Simulation summary

[harmonic transition-state theory on rev-vdW-DF2] *HCOOH → *COOH + *H on Mo(110) predosed with bromine to 5.3 atoms nm⁻², 1.12 nm² cell (remark: this method missed its lab check on clean surfaces' barriers; the barrier may be too high, as the path starts above the reactants' lowest state; the layer rearranges into a higher form than its reference, and a lower one may exist; any barrier to entering the layer is left out): common logarithm of the reaction probability per surface collision from the gas phase at 300 °C, layer blocking not included = 0.0
[harmonic transition-state theory on RPBE//rev-vdW-DF2] reaction Ru(C6H6)(chd)* → Ru(C6H6)* + chd* on Ru(0001) precovered with 5.0 O per nm², 1.59 nm² cell, chd: 1,3-cyclohexadiene (remark: the path may rise further; any barrier to entering the layer is left out; only an estimate, as no saddle converged; may be too fast, as any rise to the separated fragments isn't counted): common logarithm of the reaction probability per surface collision from the gas phase at 300 °C, layer blocking not included = -21.5
[harmonic transition-state theory on r²SCAN+rVV10//rev-vdW-DF2] the reaction AlH3(N(CH3)3)* → AlH2(N(CH3)3)* + H* on Ir(111) precovered with 11.6 Al per nm², 1.03 nm² cell (remark: the same calculation in rev-vdW-DF2 missed its lab check on clean surfaces' barriers; the surface itself rearranges; the search may have missed a lower arrangement of the layer; no saddle, as the path falls straight to the products; may be too fast, as any rise to the separated fragments isn't counted): log₁₀ of the surface reaction probability per collision from the gas phase at 300 °C = 0.0
[harmonic transition-state theory on optB88-vdW//rev-vdW-DF2] dissociation of Ni(CO)4* into Ni(CO)3* and CO* on the Al/Ni-terminated NiAl(110) surface precovered with 22.4 Ni atoms per nm², 0.94 nm² cell (remark: the same calculation in rev-vdW-DF2 missed its lab check on clean surfaces' barriers; may be too fast, as any rise to the separated fragments isn't counted): log₁₀ of the surface reaction probability per collision from the gas phase at 300 °C = 0.0
[harmonic transition-state theory on RPBE//rev-vdW-DF2] dissociation of adsorbed CH3CH2OH into adsorbed CH3CHOH and H on CO-precovered Rh(111) (9.9 CO per nm²), 1.01 nm² cell (remark: the barrier may be too high, as the path starts above the reactants' lowest state; the barrier may be too low, as DFT didn't follow the whole path; any barrier to entering the layer is left out): common logarithm of the reaction probability per surface collision from the gas phase at 300 °C, layer blocking not included = -14.8
[harmonic transition-state theory on rev-vdW-DF2] reaction Cu(acac)2* → Cu(acac)* + acac* on Al-terminated θ-CuAl2(001) precovered with 5.5 CH3 per nm², 1.83 nm² cell, acac: acetylacetonate (remark: this method missed its lab check on clean surfaces' barriers; the saddle has no imaginary mode on a rigid slab; the surface itself rearranges; the layer rearranges into a higher form than its reference, and a lower one may exist; may be too fast, as any rise to the separated fragments isn't counted): common logarithm of the reaction probability per surface collision from the gas phase at 300 °C, layer blocking not included = 0.0
[harmonic transition-state theory on RPBE//rev-vdW-DF2] the reaction SiCl3I* → SiCl3* + I* on Si-terminated hexagonal MoSi2(10-11): log₁₀ of the surface reaction probability per collision from the gas phase at 300 °C = -11.9
[harmonic transition-state theory on RPBE//rev-vdW-DF2] the reaction Ru(tmm)(CO)3* → Ru(CH2C(CH)CH2)(CO)3* + H* on Al-terminated RuAl(100) precovered with 1.9 tmm per nm², 1.61 nm² cell, tmm: trimethylenemethane (remark: any barrier to entering the layer is left out; may be too fast, as any rise to the separated fragments isn't counted): common logarithm of the reaction probability per surface collision from the gas phase at 300 °C, layer blocking not included = -16.8